Simulation summary

[DFT-PBE] cesium selenide (Cs₂Se) (space group Pnma), Pnma starting geometry (remark: doubtful: it includes the strain energy of another functional's geometry): relative total energy (Fdd2 phase taken as zero) = -62.72 meV per atom